First-principles data

At the r²SCAN+rVV10 level, MoF6 adsorbed on a full inhibitor layer of butanal (bound by butanal → C4H7O* + ½ H2; 5.9 per nm²), less one molecule per cell, on bare Mo(110) (1.54 nm² cell) (remark: it binds more strongly between the inhibitors; the adsorbed precursor is ionized, so this holds only at about one per cell) shows a minimum F(molecule)–H(inhibitor) distance of 2.26 Å, a height of the precursor Mo atom above the topmost heavy atom of the undisturbed layer of 1.1 Å and a Bader net charge of the adsorbate of -0.82 e.